Calculated properties

When SiH2Cl2* → SiHCl2* + H* over Si-terminated NbSi2(10-12) in the presence of 7.8 CH3O per nm² (lateral cell area: 1.53 nm²) is calculated with harmonic transition-state theory on RPBE//rev-vdW-DF2 (remark: the saddle has no imaginary mode on a rigid slab; the surface itself rearranges; the layer rearranges into a higher form than its reference, and a lower one may exist), the log10 of the reaction probability per collision from the gas (300 °C, if the layer doesn't block it) is -30.6.